DFT-LDA predicts that perovskite (SrTiO3)_8 containing 1 Sr-site Bi and 1 Ti-site Sc (one quasi-random cell, stress-free, space group R3, pseudocubic axes a ≤ b ≤ c, single domain at 0 K and fixed strain) (remark: the same calculation in r2SCAN+rVV10 missed its lab check; the cell is polar, so this may be a frozen ferroelectric's response; omits the quantum motion that keeps real SrTiO3 non-polar) has a directionally averaged static relative permittivity ε_r of 70.5, an ε_a(0) of 70.5, a b-axis static dielectric constant of 70.5 and a c-axis static dielectric constant of 70.5. r2SCAN+rVV10 predicts that Ti-substituted Pca2₁ Hf0.5Zr0.5O2, 12.5% of cation sites ((111) film, -2% biaxial strain, one Hf14Zr14Ti4O64 SQS) (remark: not checked against measurements) has a mean static dielectric constant at fixed strain of 25.0, a static dielectric constant perpendicular to the film plane at constant strain of 26.6, an ε_∞ (mean) of 5.17, an ε_11^S (static, a = long axis) of 21.8, a static dielectric tensor component ε_22 at constant strain of 26.5 and a low-frequency dielectric constant along [001], the polar axis, at constant strain of 26.7. GGA-PBEsol gives perovskite-type BaZrO3 with 1 Ba on the Zr sublattice and 1 vacancy on the O sublattice per 8 formula units (most favorable arrangement found, cell and ions relaxed, space group P1, pseudo-cubic axes with a ≤ b ≤ c, monodomain fixed-strain response at 0 K) (remark: the same calculation in r2SCAN+rVV10 missed its lab check; the cell is polar, so this may be a frozen ferroelectric's response) a directionally averaged static relative permittivity ε_r of 42.3, an ε_a(0) of 35.5, a b-axis static dielectric constant of 43.7 and a c-axis static dielectric constant of 47.7. GGA-PBEsol predicts that polar orthorhombic (space group No. 29) ZrO2 co-substituted with Y (3.12% of cation sites) and Gd (3.12% of cation sites) plus compensating O-site vacancies (1.56% of O sites) (cell and ions relaxed to zero stress, single Zr30YGdO63 SQS cell) has a mean static dielectric constant at fixed strain of 26.6, an ε_11^S (static, a = long axis) of 22.5, a static dielectric tensor component ε_22 at constant strain of 28.3 and a low-frequency dielectric constant along [001], the polar axis, at constant strain of 29.1. r2SCAN+rVV10 gives polar orthorhombic (space group No. 29) Hf0.5Zr0.5O2 co-substituted with Al (6.25% of cation sites) and Ti (3.12% of cation sites) plus compensating O-site vacancies (1.56% of O sites) (cell and ions relaxed to zero stress, single Zr15Hf14Al2TiO63 SQS cell) a mean static dielectric constant at fixed strain of 26.2, an ε_11^S (static, a = long axis) of 20.3, a static dielectric tensor component ε_22 at constant strain of 26.9 and a low-frequency dielectric constant along [001], the polar axis, at constant strain of 31.4. r²SCAN predicts that monoclinic Hf0.5Zr0.5O2 (P21/c) missing 3.12% of its O atoms, with the resulting vacancies uncompensated (-2% biaxial strain relative to the polar phase's (001) plane, lowest-energy orientation for this phase, one Hf16Zr16O62 SQS cell) (remark: not checked against measurements) has a mean static dielectric constant at fixed strain of 18.2, a static ε^S_33 in the film frame, long axis along the normal and twofold axis in the plane of 15.5, an ε_∞ (mean) of 5.13, a smallest principal component of the clamped static dielectric tensor of 15.3, an intermediate principal value of the clamped static dielectric tensor of 19.0 and a highest principal static relative permittivity at constant strain of 20.4. GGA-PBEsol predicts that Hf0.5Zr0.5O2, tetragonal, S.G. P42/nmc, cation sites 6.25% Al and 6.25% P (cell and ions relaxed to zero stress, single Hf14Zr14Al2P2O64 SQS cell) (remark: the same calculation in r2SCAN+rVV10 missed its lab check; the tetragonal cell is distorted, and is tetragonal only on average) has a mean static dielectric constant at fixed strain of 31.1, a smallest principal component of the clamped static dielectric tensor of 20.8, an intermediate principal value of the clamped static dielectric tensor of 31.9 and a highest principal static relative permittivity at constant strain of 40.4. GGA-PBEsol predicts that the tetragonal (P42/nmc) phase of Hf0.5Zr0.5O2 doped with Pr on 12.5% of cation sites, with 3.12% of the O sites vacant for charge compensation (cell and ions relaxed to zero stress, single Hf14Zr14Pr4O62 SQS cell) (remark: the same calculation in r2SCAN+rVV10 missed its lab check; the tetragonal cell is distorted, and is tetragonal only on average) has a mean static dielectric constant at fixed strain of 39.3, a smallest principal component of the clamped static dielectric tensor of 27.3, an intermediate principal value of the clamped static dielectric tensor of 39.5 and a highest principal static relative permittivity at constant strain of 51.2. HSE gives cation-codoped polar orthorhombic Hf0.5Zr0.5O2 containing Sr (3.12% of cation sites) and Ta (6.25% of cation sites) (cell and ions relaxed to zero stress, single Zr15Hf14Ta2SrO64 SQS cell) a mean static dielectric constant at fixed strain of 23.7, an ε_11^S (static, a = long axis) of 20.5, a static dielectric tensor component ε_22 at constant strain of 26.0 and a low-frequency dielectric constant along [001], the polar axis, at constant strain of 24.6. GGA-PBEsol gives Zr-site co-substituted BaZrO3 perovskite (1 Ga + 1 Nb, 8-f.u. cell) (most stable configuration found, fully relaxed (zero stress), space group C2/m, a ≤ b ≤ c in pseudocubic setting, single domain, clamped, 0 K) (remark: the same calculation in r2SCAN+rVV10 missed its lab check) a directionally averaged static relative permittivity ε_r of 79.3, an ε_a(0) of 60.9, a b-axis static dielectric constant of 60.9 and a c-axis static dielectric constant of 116. HSE predicts that Hf0.5Zr0.5O2 with the monoclinic P21/c structure and dual cation substitution by Mg (6.25%) and Nb (12.5%) (cell and ions relaxed to zero stress, single Hf13Zr13Nb4Mg2O64 SQS cell) has a mean static dielectric constant at fixed strain of 19.6, a smallest principal component of the clamped static dielectric tensor of 16.3, an intermediate principal value of the clamped static dielectric tensor of 20.2 and a highest principal static relative permittivity at constant strain of 22.2. r2SCAN+rVV10 predicts that tetragonal (P42/nmc) ZrO2 with Ca on 6.25% of the cation sites and Mo on 6.25% of the cation sites (stress-free, one quasi-random Zr28Ca2Mo2O64 cell) (remark: this method missed its lab check) has a mean static dielectric constant at fixed strain of 37.1, a smallest principal component of the clamped static dielectric tensor of 22.8, an intermediate principal value of the clamped static dielectric tensor of 42.3 and a highest principal static relative permittivity at constant strain of 46.2. r2SCAN+rVV10 with PBEsol's Born charges and ε∞ predicts that BaZrO3 perovskite (1 Ga replacing Zr, 1 H interstitial, 8-f.u. cell) (most favorable arrangement found, cell and ions relaxed, space group Pm, pseudo-cubic axes with a ≤ b ≤ c, monodomain fixed-strain response at 0 K) (remark: this method missed its lab check; its symmetry isn't settled) has a directionally averaged static relative permittivity ε_r of 42.3, an ε_a(0) of 40.1, a b-axis static dielectric constant of 42.5 and a c-axis static dielectric constant of 44.4. r²SCAN gives HfO2, tetragonal, S.G. P42/nmc, cation sites 6.25% Sr and 12.5% Ta (cell and ions relaxed to zero stress, single Hf26Ta4Sr2O64 SQS cell) (remark: the same calculation in r2SCAN+rVV10 missed its lab check; the tetragonal cell is distorted, and is tetragonal only on average) a mean static dielectric constant at fixed strain of 29.0, a smallest principal component of the clamped static dielectric tensor of 25.2, an intermediate principal value of the clamped static dielectric tensor of 29.7 and a highest principal static relative permittivity at constant strain of 32.0. r²SCAN gives N,Cl-codoped polar orthorhombic ZrO2 (Pca2_1) with N on 1.56% and Cl on 1.56% of the anion sites (supercell of Zr32O62NCl, σ_ij = 0 for all components) a mean static dielectric constant at fixed strain of 26.4, an ε_11^S (static, a = long axis) of 22.4, a static dielectric tensor component ε_22 at constant strain of 28.1 and a low-frequency dielectric constant along [001], the polar axis, at constant strain of 28.6. r2SCAN+rVV10 with PBEsol's Born charges and ε∞ predicts that rutile TiO2 codoped with 1 Pb_Ti and 2 F_O per 16 f.u. (lowest in energy of the configurations sampled, zero-stress C2 structure, undistorted rutile axes a ≤ b, monodomain at 0 K with strain held fixed) (remark: this method missed its lab check; the rutile cell can't hold a distortion that may lower it; the cell is polar, so this may be a frozen ferroelectric's response; undoped rutile TiO2 comes out much too soft) has a directionally averaged static relative permittivity ε_r of 174, an ε_a(0) of 138, a b-axis static dielectric constant of 138 and a c-axis static dielectric constant of 245. GGA-PBEsol predicts that ZrO2, tetragonal, S.G. P42/nmc, cation sites 6.25% Ge and 6.25% Sn (cell and ions relaxed to zero stress, single Zr28Ge2Sn2O64 SQS cell) (remark: the same calculation in r2SCAN+rVV10 missed its lab check; the cell is held, and may deform if free; functionals disagree widely) has a mean static dielectric constant at fixed strain of 45.6, a smallest principal component of the clamped static dielectric tensor of 19.3, an intermediate principal value of the clamped static dielectric tensor of 58.2 and a highest principal static relative permittivity at constant strain of 59.5. DFT-LDA predicts that HfO2, tetragonal, S.G. P42/nmc, cation sites 12.5% Y and 6.25% Mo (cell and ions relaxed to zero stress, single Hf26Y4Mo2O64 SQS cell) (remark: the same calculation in r2SCAN+rVV10 missed its lab check; the tetragonal cell is distorted, and is tetragonal only on average) has a mean static dielectric constant at fixed strain of 28.7, a smallest principal component of the clamped static dielectric tensor of 24.4, an intermediate principal value of the clamped static dielectric tensor of 29.4 and a highest principal static relative permittivity at constant strain of 32.5. DFT-LDA predicts that t-phase (P42/nmc) HfO2 with Mg dopants on 3.12% of cation sites and both compensating (1.56%) and uncompensated (1.56%) vacancies on the O sublattice (cell and ions relaxed to zero stress, single Hf31MgO62 SQS cell) (remark: the same calculation in r2SCAN+rVV10 missed its lab check; the cell is held, and may deform if free; linear only in small fields; functionals disagree widely; the atoms moved further after the cell was relaxed, which leaves some stress) has a mean static dielectric constant at fixed strain of 54.1, a smallest principal component of the clamped static dielectric tensor of 20.1, an intermediate principal value of the clamped static dielectric tensor of 67.8 and a highest principal static relative permittivity at constant strain of 74.5. DFT-LDA gives halite-structure MgO with 1 Sc on the Mg sublattice and 1 N on the O sublattice, 16 formula units per cell (most stable configuration found, fully relaxed (zero stress), space group I4mm, a ≤ b ≤ c in pseudocubic setting, single domain, clamped, 0 K) (remark: the same calculation in r2SCAN+rVV10 missed its lab check; r2SCAN+rVV10 misses the rise in permittivity seen in real (Be,Mg)O films) a directionally averaged static relative permittivity ε_r of 10.7, an ε_a(0) of 10.6, a b-axis static dielectric constant of 10.6 and a c-axis static dielectric constant of 10.9. GGA-PBEsol predicts that rutile TiO2 codoped with 1 Sb_Ti and 1 N_O per 16 f.u. (lowest-energy configuration found, relaxed at zero stress, space group Cm, ideal rutile axes a ≤ b, single domain, clamped, 0 K) (remark: the same calculation in r2SCAN+rVV10 missed its lab check; functionals disagree on whether it's polar; the cell is polar, so this may be a frozen ferroelectric's response; undoped rutile TiO2 comes out much too soft) has a directionally averaged static relative permittivity ε_r of 290, an ε_a(0) of 228, a b-axis static dielectric constant of 228 and a c-axis static dielectric constant of 414. DFT-LDA gives N,Cl-codoped polar orthorhombic ZrO2 (Pca2_1) with N on 3.12% and Cl on 3.12% of the anion sites (supercell of Zr32O60N2Cl2, σ_ij = 0 for all components) a mean static dielectric constant at fixed strain of 25.1, an ε_11^S (static, a = long axis) of 22.0, a static dielectric tensor component ε_22 at constant strain of 26.7 and a low-frequency dielectric constant along [001], the polar axis, at constant strain of 26.6. GGA-PBEsol predicts that the tetragonal (P42/nmc) phase of Hf0.75Zr0.25O2 doped with Ga on 12.5% of cation sites, with 3.12% of the O sites vacant for charge compensation (cell and ions relaxed to zero stress, single Hf21Zr7Ga4O62 SQS cell) (remark: the same calculation in r2SCAN+rVV10 missed its lab check; the tetragonal cell is distorted, and is tetragonal only on average) has a mean static dielectric constant at fixed strain of 29.4, a smallest principal component of the clamped static dielectric tensor of 25.6, an intermediate principal value of the clamped static dielectric tensor of 29.9 and a highest principal static relative permittivity at constant strain of 32.8. r2SCAN+rVV10 with PBEsol's Born charges and ε∞ gives yttrium- and molybdenum-doped TiO2 anatase (2 Y and 1 Mo in place of titanium in 16 formula units) (lowest in energy of the arrangements tried, relaxed to σ_ij = 0, P1 space group, ideal anatase frame with a ≤ b, one domain, fixed-strain response at 0 K) (remark: this method missed its lab check; the cell is polar, so this may be a frozen ferroelectric's response) a directionally averaged static relative permittivity ε_r of 37.5, an ε_a(0) of 42.9, a b-axis static dielectric constant of 46.7 and a c-axis static dielectric constant of 22.9.